DFT results

[DFT-r2SCAN] Al5P2As2Sb in R3m: lowest ω_opt(Γ) (< 0 if imaginary) = 48.60 cm^-1
[DFT-HSE06] Ge5S4Se2Sn in P-3m1: formation energy from the elements = -0.2 eV per atom
[DFT-HSE06] F6FeInSr in P3m1, on the lattice of BaInFeF6: average nearest-neighbor distance ⟨dNN⟩ = 2.072 Å, mean distance between the strontium site and the 12 closest atoms = 2.988 Å
[PBEsol+DMFT] HfTiTaSn in P4mm: calculated electronic band gap = 0.0 eV
[DFT-r2SCAN] ZrZn2Ge in I4/mmm: in-plane ρ0 × λ (⊥ c) = 13.37 10⁻¹⁶ Ω m², out-of-plane (c-axis) ρλ product = 14.16 10⁻¹⁶ Ω m²
[GAM] InGa3PAs3 in R3m, +3% uniaxial strain along [1-100] (remark: without LO-TO splitting): highest optical phonon frequency at Γ = 312 cm^-1
[DFT (LDA)] CsCd4Bi3 in P4/mmm (remark: doubtful: it relaxed to a cell whose proportions differ from the given one's by over 8%): V/N = 31 Å^3/atom
[DFT (LDA)] HfScAu8Zn2 in P-1: V/N = 17 Å^3/atom
[DFT-HSE06] SrPdAuSi2 in I-4m2, -2.4% uniaxial strain along [110]: V/N = 19 Å^3/atom
[PBEsol+DMFT] HfNbPtS6 in P3m1, on the lattice of HfTiPtS6: largest long-lived d-shell local moment in the paramagnetic state = 0.234 μ_B, maximum instantaneous local moment of a d shell = 1.685 μ_B, quasiparticle mass renormalization = 1.163
[r²SCAN+D3(BJ)] AgBrCl in P21/m: formation energy from the elements = -0.5 eV per atom
[DFT-PBEsol] CaCr4MnSe8 in F-43m, -1% uniaxial strain along [111]: lowest ω_opt(Γ) (< 0 if imaginary) = 72.93 cm^-1